Simulation summary

* Li2GeTeO6 (R3), -1% biaxial strain in the (0001) plane: LAK mean electron effective mass 0.52 electron masses
* Zn2AsI (R3m): r2SCAN+D3(BJ) mean electron effective mass 0.15 electron masses
* γ-TeO2, (100) biaxial strain, ε = +2%: DFT-PBE mean electron effective mass 0.74 electron masses
* monoclinic LiCsH2O2 (Pm): DFT-PBE mean electron effective mass 0.51 electron masses
* CuCoOSe (R3m): DFT-r2SCAN mean electron effective mass 0.57 electron masses
* cubic HfO2: DFT-r2SCAN mean electron effective mass 0.85 electron masses
* La2YAl3O9 (Cmmm), +2.4% biaxial strain in the (001) plane: DFT-PBE mean electron effective mass 0.52 electron masses
* rhombohedral WTiLi2O6 (R3): mBJ (remark: doubtful) mean electron effective mass 1.74 electron masses
* KMgLuN2 (P-4m2), at 3 GPa: DFT-PBEsol mean electron effective mass 0.34 electron masses
* monoclinic WHfO5 (Cm): DFT-PBE (remark: doubtful) mean electron effective mass 0.68 electron masses
* orthorhombic ZrHfSr2O6 (Pmm2): DFT-PBEsol mean electron effective mass 0.58 electron masses
* Be3ZnO4 (Amm2), +2.25% uniaxial strain along [010]: DFT-PBEsol mean electron effective mass 0.45 electron masses
* HgZnPI (Pmm2), +2% biaxial strain in the (001) plane, other dimensions held: DFT (LDA) mean electron effective mass 0.15 electron masses
* orthorhombic Zr2LaNaO6 (Pmma), ordered Pmma structure with 67% unlike-atom pairs: DFT-r2SCAN (remark: doubtful) mean electron effective mass 0.76 electron masses
* tetragonal Ga3B2N5 (I-4m2): DFT-r2SCAN mean electron effective mass 0.34 electron masses
* baddeleyite-type TiO2, (001) biaxial strain, ε = -1.6%: DFT-PBEsol mean electron effective mass 1.82 electron masses [observed: unstrained TiO2 (anatase, I41/amd): electron mass 1 m_e (single crystal)]
* 4H-SiC, (0001) biaxial strain, ε = +2%: DFT-PBEsol (remark: doubtful: the result may have an error that comes from the set-up or the analysis) mean electron effective mass 0.34 electron masses [observed: unstrained SiC (4H, P63mc): electron mass 0.36 m_e (conductivity)]
* LaLuAl2O6 (R32), -1.2% biaxial strain in the (0001) plane: rSCAN mean electron effective mass 1.37 electron masses
* orthorhombic Al2GaBAs4 (Pmm2): DFT-r2SCAN mean electron effective mass 0.37 electron masses
* InGaSe2 (P-6m2), -0.8% biaxial strain in the (0001) plane: GLLB-SC mean electron effective mass 0.14 electron masses
* B2PN (P-4m2): DFT (LDA) mean electron effective mass 0.23 electron masses
* chalcopyrite MgSiP2: SCAN mean electron effective mass 0.35 electron masses
* hexagonal MoSeTe (P63mc): rev-vdW-DF2 mean electron effective mass 0.53 electron masses
* KLaTi2O6 (Amm2): WC mean electron effective mass 0.59 electron masses